Simulation summary

BaPdCuSi2 [No. 119] was studied in r2SCAN, where its mean Bader basin volume (Ba) equals 23.4 Å³, its mean Bader basin volume (Pd) equals 20.5 Å³, its mean Bader basin volume (Cu) equals 15.3 Å³ and its mean Bader basin volume (Si) equals 19.2 Å³. LiCoTiSe3 [No. 11] was studied in r2SCAN, where its mean Bader basin volume (Li) equals 4.2 Å³, its mean Bader basin volume (Co) equals 12.9 Å³, its mean Bader basin volume (Ti) equals 9.9 Å³ and its mean Bader basin volume (Se) equals 32.3 Å³.